First-principles data

beta-ZnP2 (P21/c), B substituting for Zn (site 1 of 2), 1 in 8 by DFT (r2SCAN) (remark: doubtful: the k-mesh, or the interpolation on it, may be too coarse) -> net spin magnetic moment per cell 0.307 μB, maximum atom-resolved spin moment 0.044 μB
trigonal Zr2Hf2SSe7 (P3m1, no. 156), As(Se) (site 2 of 7), 1 out of 28 by HSE06+D3(BJ) (remark: doubtful: it includes the strain energy of another functional's geometry) -> ΔE_sub 2.5 eV
monoclinic Zn3AsBr2I (Pm, no. 6), neutral I(i), 28-atom cell, chemical potentials of the pure elements by DFT (r2SCAN) -> E_f 1.3 eV
K3Cl2I (P-3m1), (11-20) surface, 4.6 Å film by DFT (PBEsol) -> valence band maximum below the vacuum level 5.5 eV